First-principles data

[r2SCAN+rVV10] In3GaTe4 (I-42m): b-axis plasma frequency = 0.49 eV, unscreened plasma frequency along c = 0.37 eV, maximum plasma frequency over all directions = 0.49 eV
[r2SCAN with spin-orbit coupling] Hf2V3Co (R-3m): signed inversion gap at the r2SCAN level (positive if normal, negative if inverted) = -0.13 eV
[r²SCAN] TiVGeC (P-3m1): bandwidth of hyperbolic dispersion = 0.00 eV, C* = 3, CIELAB L* = 74, CIELAB a* = 3, colour coordinate b* = 0.0, lowest plasma energy ħω_p over all polarisations = 2.89 eV
[Boltzmann equation in r2SCAN, with Mg's mass set to 65.4] MgZn3Te4 (I-42m), temperature: 300, mass of: Mg, mass: 65.4: share of κ_lat due to interband phonon tunnelling at 300 K (r2SCAN, Boltzmann equation, mass substitution on one element) = 1.00 %, relative weight of four-phonon processes in the scattering of heat-conducting phonons at 300 K after changing the mass of one atomic species (r2SCAN Boltzmann transport) = 18.0 %, κ-weighted median phonon MFP at 300 K with mass substitution on one element (Boltzmann transport, r2SCAN meta-GGA) = 299.7 nm, lattice thermal conductivity along the a axis at 300 K from the Boltzmann transport equation in r2SCAN with the atomic mass of one element changed = 11.91 W/m-K, b-axis lattice thermal conductivity at 300 K (BTE, r2SCAN) with the atomic mass of one element changed = 11.91 W/m-K, r²SCAN Boltzmann transport lattice thermal conductivity κ_lat along c at 300 K with an artificial mass for one element = 11.41 W/m-K
[r²SCAN] IrMgY (Pnma, no. 62): total magnetic moment per atom = 0.00 Bohr magnetons per atom
[Boltzmann equation in r2SCAN+rVV10] MgHgTe2 (I-42d), temperature: 300: isotropic average of the lattice thermal conductivity tensor at 300 K (Boltzmann transport, r2SCAN meta-GGA) = 0.71 W/m-K, lattice contribution to the thermal conductivity along the least conducting axis at 300 K, calculated by solving the BTE with the r²SCAN functional = 0.71 W/m-K, κ_L anisotropy (max/min) at 300 K from the r²SCAN phonon BTE = 1.02, mean relative phonon linewidth at 300 K (BTE, r2SCAN) = 4.92 %, relative coherence contribution to the lattice thermal conductivity at 300 K (BTE, r2SCAN) = 11.88 %
[strained cells' levels (r2SCAN, without spin-orbit coupling)] AlAgGeTe4 (I-4, no. 82): electron deformation potential = 0.5 eV
[r²SCAN] Mn3AlC (Pm-3m): shear modulus G = 79 GPa, modulus of elasticity = 193 GPa
[an independent-particle absorption spectrum (r2SCAN+rVV10, shifted to HSE06's gap)] Mg2GeSiN4 (Pc, no. 7): theoretical energy of the absorption threshold above the fundamental gap = 0.26 eV, refractive-index anisotropy at 589 nm = 0.022, n(589 nm) = 2.07
[a switching path (energies and Berry phases in r2SCAN)] NbTlTeO6 (Ima2, no. 46): intrinsic coercive field = 3.2 MV/cm
[r²SCAN] clinopyroxene MgGeO3: ρ_calc = 4.43 g/cc, decomposition energy (negative if stable) = -8 meV per atom, atomisation energy per atom = 5.17 eV per atom; vs experimental value: MgGeO3 (ilmenite, R-3): density 4.97 g/cm³
[r2SCAN, intrinsic part, bands filled at 300 K] BiSnGa (I4mm, no. 107): σ_SH (r2SCAN, spin ∥ spin current) = 334 ħ/e S/cm, σ_SH (r2SCAN) = 1325 ħ/e S/cm
[HSE06] ZnBaOS (Cmcm, no. 63): κ_ph(300 K) along a from HSE06 Boltzmann transport calculations = 2.34 W/m-K, lattice contribution to the thermal conductivity along b at 300 K (Boltzmann transport, HSE06 hybrid functional) = 1.81 W/m-K, HSE06 κ_ph(300 K) along the crystallographic c axis from the Peierls–Boltzmann equation = 3.15 W/m-K, Λ_50 at 300 K (phonon BTE, HSE06) = 14.2 nm, mean phonon thermal conductivity κ_ph at 300 K for isotopically pure material (Boltzmann transport, HSE06) = 2.44 W/m-K, HSE06-BTE ratio of four-phonon to total scattering for heat-conducting modes at T = 300 K = 14.9 %
[HSE06] CeSr3S7 (Imm2, no. 44): theoretical band gap = 1.97 eV
[r²SCAN] Y4BS3 (Cmmm, no. 65): electrical resistivity of a square nanowire 8 nm wide at 300 K (r2SCAN, with any SOC correction) = 42.6 μΩ·cm, τ_Drude(300 K) = 15.8 fs, phonon contribution to the resistivity at 77 K from Ziman's formula with the r2SCAN functional and any spin-orbit coupling (SOC) correction = 2.70 μΩ·cm, unscreened plasma frequency ω_p from the r²SCAN functional = 3.63 eV, phonon-limited TCR at 300 K (r2SCAN, including any SOC correction) = 0.399 % per K, resistivity anisotropy ρ_max/ρ_min (r2SCAN, with any spin-orbit correction) = 1.04
[r2SCAN+U] calcite-type FeBO3: ρ_calc = 4.23 g/cc, decomposition energy (negative if stable) = -20 meV per atom; vs experimental value: density 4.28 g/cm³ (trigonal, 298 K, X-ray density)